Simulation summary

At the r2SCAN level, TaN in P-62m, No. 189 (ε phase, (11-20)[0001] shear, other stress components relaxed) shows an energy increase ΔE relative to the unsheared crystal at 1.4% shear strain of 1.4 meV/atom, an energy increase ΔE relative to the unsheared crystal at 3.5% shear strain of 8.8 meV/atom, an energy increase ΔE relative to the unsheared crystal at 7% shear strain of 34.7 meV/atom, an energy increase ΔE relative to the unsheared crystal at 10.5% shear strain of 76.3 meV/atom, an energy increase ΔE relative to the unsheared crystal at 14% shear strain of 130.9 meV/atom and an energy increase ΔE relative to the unsheared crystal at 17.5% shear strain of 193.8 meV/atom. According to PBEsol ΔSCF on r²SCAN+rVV10 geometries, a surface O atom (bonded to H and Zn; accepting 2 H bonds from O; 0.6 Å above the adsorbate-free surface's top heavy atom) beside intact adsorbed H2O on hydroxylated wurtzite ZnO(0001), with 5.6 bridging OH per nm² (coverage 0.92 per nm²) (remark: the slab has an unscreened polarization field; the slab's own field lowers the top's lines by roughly 0.2 eV against the substrate's; a bond of the surface opens) has an EB(O 1s) (adsorbate-free surface E_vac = 0, calibrated to one experimental line) of 534.33 eV and a ΔEB(O 1s) relative to the substrate line of 0.81 eV. According to PBEsol, the band of the bend of CH bonded to three Si (mixed with the antisymmetric Si-C stretch of CH bonded to three Si; 4 modes per cell) at the reacting site before the step H* + H* → H2(g) (at two neighbouring atoms of a step's edge (C-H and C-H); with very narrow terraces) on (0001)-oriented 4H-SiC with bilayer surface steps and an adlayer of H (A_cell = 2.6 nm²) (remark: not checked against measurements; rough, from few k-points) has an IR intensity per cell summed over both in-plane directions of 480 km/mol. According to optB88-vdW//rev-vdW-DF2, MoO2Cl2 adsorbed on (112)-oriented, Si-terminated tetragonal MoSi2 after prior adsorption of 7.3 H atoms/nm² (lateral cell area: 1.24 nm²) (remark: the same calculation in rev-vdW-DF2 missed its lab check on clean surfaces; the surface itself rearranges; the layer rearranges into a higher form than its reference, and a lower one may exist; an adsorbed state may be short-lived; it may split as it lands) has an E_ads (negative if bound) of -2.96 eV and a change in adsorption energy relative to the clean surface (positive = weaker binding) of 0.06 eV. According to r²SCAN+rVV10, a loss peak (mostly the C-H stretch of CH2 bonded to C and two Rh) in the infrared difference spectrum (after less before, reacting groups only, field normal to the surface, 20 cm-1 line width) of the step Et* + H* → C2H6 (earlier: C2H6 dissociates at a bond to H) on adsorbate-free Rh(111) (A_cell = 1.0 nm²) (remark: such values missed their lab check in r2SCAN+rVV10; the product may have lower forms) has a harmonic frequency ω of 2288 cm-1. According to rev-vdW-DF2, an ordered monolayer of the carboxylic acid C12H25NO2 (R-COOH → RCOO* + H*, R = 11-aminoundecyl, H* on a surface anion) on clean AlN(10-10) surface (4.32 molecules per square nanometre, with 2 in the computational cell) (remark: not checked against measurements) has a monolayer formation energy per molecule from the uncoated substrate and the vapor (negative values favorable) of -4.85 eV and a ΔE_rxn per unit area (vs uncoated surface + gas, negative if exothermic) of -20.9 eV/nm². According to r²SCAN with semicore states, an O atom (bonded to 3 Ga at 1.86 to 1.93 Å) in amorphous indium-gallium oxide (1:5 In:Ga) (quenched structure 6, no defects) (remark: such values missed their lab check; a learned potential made the glass) has a ¹⁷O quadrupolar coupling constant C_Q of 5.66 MHz. At the r²SCAN+rVV10 on rev-vdW-DF2 geometries level, an ordered monolayer of the thiol C12H23F3S (R-SH → RS* + ½ H2, R = 12,12,12-trifluorododecyl) on clean TiN(100) surface (3.74 molecules per square nanometre, with 1 in the computational cell) (remark: not checked against measurements) shows a monolayer formation energy per molecule from the uncoated substrate and the vapor (negative values favorable) of -2.33 eV and a bare-surface work function Φ0 of 2.80 eV. At the rev-vdW-DF2 level, the reaction Cu(P(CH3)3)(Cp)* → Cu(P(CH3)3)* + (Cp)* on Al-terminated θ-CuAl2(001) precovered with 2.7 CH3CH(CH2)CH3 per nm² (1.83 nm² cell) (remark: this method missed its lab check on clean surfaces' barriers; the surface itself rearranges; a bond is so stretched that an adsorbate may be little more than its pieces; the layer rearranges into a higher form than its reference, and a lower one may exist; the saddle has no imaginary mode on a rigid slab; the search may have missed a lower arrangement of the layer) shows an Ea from the adsorbed reactant of 0.17 eV. According to rev-vdW-DF2, the band of the O-H stretch of OH bonded to Ga and Mo (one mode per cell) at the reacting site before the step O-MoO2Cl* + H2O → O-MoO2(OH)* + HCl (earlier: MoO2Cl2 binds at O-H and loses Cl as HCl) on amorphous InGaZnO4 with 6.9 OH per nm² (1.2 nm² cell) (remark: such values missed their lab check in r2SCAN+rVV10; one small patch, and a learned potential made the glass) has a harmonic frequency ω of 3673 cm-1. According to ωB97X-D3(BJ), gaseous Nb(PH2)F4 has a permanent electric dipole moment (μ) of 0.98 D. According to PBE0-D3(BJ)/SMD//B3LYP-D4, the rupture of the Zr–O linkage of ZrF3–OSi(OH)3 (a molecular model of zirconium silicate) on reaction with HF in water (with 3 extra explicit water molecules and 1 M etchant, route where the new group first attaches to the metal) (remark: this method missed its lab check; the change with temperature is unreliable; the metal has fewer neighbors than in many solids, so may react far more easily than its film; the metal may hold too few waters; ωB97M-V's barriers on metals are below measured ones; forms with a further bridge, which can be much lower, were left out) has a log10 of the pseudo-first-order Eyring rate constant per bond in s⁻¹ at 80 °C and 1 mol/L etchant of 7.5.